Computed values

According to HISS, the (0001) facet of Ag3ZnIn3 [P63/mmc] (11.1 Å thin film) (remark: doubtful: it includes the strain energy of another functional's geometry) has a surface energy per unit area of 0.75 J m⁻².
At the HSE level, the (100) facet of β-molybdenum digermanide (9.9 Å thin film) (remark: doubtful: it includes the strain energy of another functional's geometry) shows a surface energy per unit area of 2.34 J m⁻².
According to r2SCAN+SOC, the (010) facet of Sr3PdP4 [Immm] (13.6 Å thin film) (remark: doubtful: it includes the strain energy of another functional's geometry) has a surface energy per unit area of 0.92 J m⁻².
According to WC, the (100) facet of ordered In0.4Ga0.6As0.2Sb0.8 [Imm2] (6.6 Å thin film) (remark: doubtful: it includes the strain energy of another functional's geometry) has a surface energy per unit area of 0.54 J m⁻².
According to HSE, the (0001) facet of Sc2Pd2Sn [R-3m] (4.9 Å thin film) (remark: doubtful: it includes the strain energy of another functional's geometry) has a surface energy per unit area of 1.33 J m⁻².
According to r²SCAN, the (010) facet of La2PdZn [P21/m] (9.2 Å thin film) has a surface energy per unit area of 0.89 J m⁻².
According to r2SCAN+SOC, the (101) surface of Pt3Ga [I4/mcm] (4.5 Å film) (remark: doubtful: it includes the strain energy of another functional's geometry) has a surface energy per unit area of 1.63 J m⁻².
According to HSE, the (001) surface of Ta2WC3 [I4/mmm] (19.8 Å film) (remark: doubtful: it includes the strain energy of another functional's geometry) has a surface energy per unit area of 1.35 J m⁻².
At the GGA-PBEsol level, the (11-20) surface of Mn2Co2SiGe [P-6m2] (7.9 Å film) shows a surface energy per unit area of 2.16 J m⁻².
According to SevenNet-l3i5 (machine-learned potential), the (10-10) facet of GdPdIn [P-62m] (13.1 Å thin film) has a surface energy per unit area of 0.88 J m⁻².
At the r²SCAN level, the (110) facet of SrMg2Au [Cmcm] (16.4 Å thin film) shows a surface energy per unit area of 0.82 J m⁻².
At the PET-OMat-S (machine-learned potential) level, the (110) facet of ordered Hf0.5Ti1.5Mn [P4/mmm] (8.5 Å thin film) shows a surface energy per unit area of 1.81 J m⁻².
According to GGA-PBEsol, the (001) facet of NbCoSi [P4/nmm] (18.5 Å thin film) has a surface energy per unit area of 2.61 J m⁻².
According to r2SCAN+SOC, the (100) facet of LaRhPF [P4/nmm] (9.7 Å thin film) (remark: doubtful: it includes the strain energy of another functional's geometry) has a surface energy per unit area of 1.16 J m⁻².
At the WC level, the (110) facet of TaMo2 [P4/mmm] (9.0 Å thin film) (remark: doubtful: it includes the strain energy of another functional's geometry) shows a surface energy per unit area of 3.15 J m⁻².
At the DFT-LDA level, the (110) surface of SnGe2Se2Te [Cmc21] (5.7 Å film) (remark: doubtful: it includes the strain energy of another functional's geometry) shows a surface energy per unit area of 0.20 J m⁻².
At the GGA-PBEsol level, the (110) facet of ordered Ta0.375Nb0.625 [P4/mmm] (11.6 Å thin film) shows a surface energy per unit area of 2.42 J m⁻².
At the DFT-LDA level, the (101) surface of BeAg2I4 [I-42m] (11.2 Å film) (remark: doubtful: it includes the strain energy of another functional's geometry) shows a surface energy per unit area of 0.19 J m⁻².
According to DFT-LDA, the (110) surface of VNi2Al [Fm-3m] (8.1 Å film) (remark: doubtful: it includes the strain energy of another functional's geometry) has a surface energy per unit area of 2.28 J m⁻².
At the HSE level, the (10-10) facet of MoPt5 [P-62m] (4.1 Å thin film) (remark: doubtful: it includes the strain energy of another functional's geometry) shows a surface energy per unit area of 2.32 J m⁻².
At the DFT-LDA level, the (100) facet of Pt3Pd7 [C2/m] (13.7 Å thin film) (remark: doubtful: it includes the strain energy of another functional's geometry) shows a surface energy per unit area of 2.53 J m⁻².
According to BEEF-vdW, the (001) facet of PdAu3Sn6 [P21/c] (4.8 Å thin film) (remark: doubtful: it includes the strain energy of another functional's geometry) has a surface energy per unit area of 0.39 J m⁻².
According to r²SCAN, the (001) facet of TaNb5Mo6 [Immm] (6.8 Å thin film) has a surface energy per unit area of 2.84 J m⁻².
At the GGA-PBEsol level, the (11-20) facet of Tl2GeF6 (thallium hexafluorogermanate) [P-3m1] (5.8 Å thin film) shows a surface energy per unit area of 0.19 J m⁻².
According to GGA-PBEsol, the (110) surface of BeCdSe2 [I-42d] (6.0 Å film) has a surface energy per unit area of 0.47 J m⁻².
According to PET-OMat-S+D3(BJ) (machine-learned potential), the (10-10) facet of Ca2PbBr6 [P-31m] (12.6 Å thin film) has a surface energy per unit area of 0.41 J m⁻².
At the HSE level, the (001) facet of TaVB3 [Cmcm] (9.1 Å thin film) (remark: doubtful: it includes the strain energy of another functional's geometry) shows a surface energy per unit area of 3.35 J m⁻².
At the r²SCAN level, the (110) facet of Ni2AgSi [P4/mmm] (5.8 Å thin film) shows a surface energy per unit area of 1.44 J m⁻².
According to r2SCAN+rVV10, the (100) surface of BeZn2Te3 [Imm2] (10.4 Å film) (remark: doubtful: it includes the strain energy of another functional's geometry) has a surface energy per unit area of 0.46 J m⁻².
At the MACE-MPA-0 (machine-learned potential) level, the (010) facet of Ca7Pd2Au2 [Imm2] (22.9 Å thin film) shows a surface energy per unit area of 0.59 J m⁻².
At the PET-OMat-S (machine-learned potential) level, the (001) surface of VPd2NiGe2 [P21/m] (7.2 Å film) shows a surface energy per unit area of 1.65 J m⁻².
At the r²SCAN level, the (10-10) facet of Sc3FeIn3Ge2 [P-62m] (12.2 Å thin film) (remark: doubtful: it includes the strain energy of another functional's geometry) shows a surface energy per unit area of 1.12 J m⁻².